Crystal, System, Functional, Remark, Result
short-circuited metal-ferroelectric-metal capacitor with (001)-oriented Pca21 ZrO2 and IrAl(110) electrodes, "8 cation planes thick, CsCl-type IrAl strained to fit the film, abrupt single-domain model, polarization counted from cubic fluorite", LDA on r²SCAN+rVV10 geometries, the same calculation in HSE06 missed its lab check, electron barrier height for polarization directed toward the interface 1.88 eV
(0001)-oriented wurtzite Al0.67Sc0.33N between shorted (110)-oriented tungsten electrodes, "8 cation planes thick, ordered alloy with zigzag chains of the rarer cation, bcc W strained to fit the film, abrupt single-domain model, with 1/3 N removed for each outermost cation at its top interface, polarized away from the top interface", r²SCAN+rVV10, the same calculation in HSE06 missed its lab check, electron Schottky barrier height with polarization pointing away from the interface 0.96 eV; electron barrier height for polarization directed toward the interface 1.48 eV; EF − EV at the interface that the polarisation points away from 2.36 eV; φBp at the interface where P points from the film into the electrode 1.85 eV
short-circuited Pt(111)/Hf0.5Zr0.5O2(111)/Pt(111) capacitor with the film in the ferroelectric Pca2_1 phase, "6 cation planes thick, ordered alloy, fcc Pt strained to fit the film, abrupt single-domain model, polarization counted from cubic fluorite, with 1/2 O added for each outermost cation at its top interface, polarized away from the top interface", r²SCAN+rVV10, the same calculation in HSE06 missed its lab check; an electrode reconstructed, electron Schottky barrier height with polarization pointing away from the interface 3.20 eV; electron barrier height for polarization directed toward the interface 2.42 eV; EF − EV at the interface that the polarisation points away from 1.37 eV; φBp at the interface where P points from the film into the electrode 2.14 eV
zero-bias junction of w-Al0.86B0.14N(0001) with Si-terminated CoSi2(111) on both sides, "8 cation planes thick, ordered alloy with zigzag chains of the rarer cation, fluorite-type CoSi2 strained to fit the film, abrupt single-domain model", r²SCAN+rVV10, the same calculation in HSE06 missed its lab check; the electrode is strained by up to 7.1%; an electrode reconstructed, electron Schottky barrier height with polarization pointing away from the interface 2.75 eV; electron barrier height for polarization directed toward the interface 3.03 eV; EF − EV at the interface that the polarisation points away from 2.42 eV; φBp at the interface where P points from the film into the electrode 2.14 eV